{"formula": "Ag2GeTeO6", "sg": "R3", "xc": "r²SCAN", "mean Bader charge (Ag) [e]": 0.72, "mean Bader charge (Ge) [e]": 2.51, "mean Bader charge (Te) [e]": 3.37, "mean Bader charge (O) [e]": -1.22}
{"formula": "ScMgZr", "sg": "P4/nmm, #129", "xc": "r²SCAN", "formation energy [eV per atom]": -0.02}
{"formula": "MnTi2(PO4)3", "sg": "R-3c, #167", "xc": "r²SCAN+U", "electron mass (along c) [m_e]": 3.7}
{"formula": "LuY7O12", "sg": "I212121, #24", "xc": "r²SCAN shifted to the HSE06 gap", "refractive index at long wavelengths": 1.89, "electronic permittivity": 3.57, "refractive index at 589 nm": 1.92, "birefringence at long wavelengths": 0.001, "birefringence at 589 nm": 0.001, "Abbe number": 45}
{"formula": "Mg3PtAl3Sn2", "sg": "P-62m", "xc": "r²SCAN", "shear modulus [GPa]": 36.4, "Young's modulus [GPa]": 93.4, "Poisson ratio": 0.28, "density [g/cm³]": 5.43, "hydrostatic bulk modulus [GPa]": 72.1, "universal anisotropy index": 0.04}
{"formula": "PuBr3-type neodymium bromide", "xc": "r²SCAN+rVV10", "mean electron effective mass [electron masses]": 1.10}
{"formula": "BaRh12P6", "sg": "R-3m, #166", "xc": "r²SCAN", "unscreened plasma energy of free electrons [eV]": 2.46, "lowest plasmon [eV]": 22.51, "sunlight absorbed by an opaque piece [%]": 49, "daylight through a 10 nm film [%]": 26, "width of hyperbolic range [eV]": 0.00, "mean interband ε2 from 800 to 2500 nm": 31}
{"formula": "Ce3Al", "sg": "Pm-3m, #221", "xc": "r²SCAN", "electrons per atom (filled shells, Ce 5d)": 2.4, "band centre from the Fermi level (filled shells, Ce 5d) [eV]": -1.29, "electrons per atom (filled shells, Ce 4f)": 1.1, "band centre from the Fermi level (filled shells, Ce 4f) [eV]": -0.45, "electrons per atom (filled shells, Al 3p)": 1.9, "band centre from the Fermi level (filled shells, Al 3p) [eV]": -1.31}